Simulation summary

- Rh (space group Fm-3m, cubic), interstitial B at the 60° dislocation with Burgers vector b = 1/2⟨110⟩, Burgers vector 1/2⟨110⟩, line along ⟨110⟩, glide plane (111), one defect per 8.0 Å of line: PBEsol (remark: the same calculation in r2SCAN missed its lab check in other metals) Eb to the dislocation, positive if attractive 0.80 eV
- InGaZnO4 in a low-density amorphous state at 5.53 g/cm³, O atom (of a hydroxyl; neighbours Ga at 1.88 Å (which has 4 O), Zn at 2.09 Å (4 O), Zn at 2.12 Å (5 O); H at 0.976 Å; 0.98 Å from the defect) at interstitial H (charge +1; as a hydroxyl; nearest metals Ga at 2.3 Å, Zn at 2.6 Å, Zn at 2.7 Å, Ga at 2.9 Å and In at 3.1 Å): HSE06 ΔSCF on r2SCAN geometries (remark: a learned potential made the glass; without the cell's charged background, about 0.2 eV higher per unit of positive charge) O 1s core-level shift (CLS) from the mean O binding energy in the pristine film 2.64 eV
- post-reaction complex of the ligand exchange SnCl4 + AlH(CH3)2 → SnHCl3 + Al(CH3)2Cl in the gas phase, singlet: PW6B95-D3(BJ)//ωB97X-D3(BJ) (remark: not checked against measurements) H(298 K) − ΣH(free reactants, 298 K) -150.7 kJ mol⁻¹
- bare Mo(110) surface, C atom (bonded to 3 H and C) of intact adsorbed acetylacetone (enol), coverage 0.89 per nm²: r2SCAN ΔSCF on r2SCAN+rVV10 geometries (remark: not checked against measurements) core-level C 1s binding-energy shift (relative to C bonded to 3 H and C in gaseous Hacac, 1.50 Å from its heavy neighbour, after adding the adsorbate-free surface's work function) -1.22 eV, initial-state part of the C 1s shift (relative to C bonded to 3 H and C in gaseous Hacac, 1.50 Å from its heavy neighbour, after adding the adsorbate-free surface's work function) 1.59 eV, final-state (screening) part of the C 1s shift (relative to C bonded to 3 H and C in gaseous Hacac, 1.50 Å from its heavy neighbour, after adding the adsorbate-free surface's work function) -2.81 eV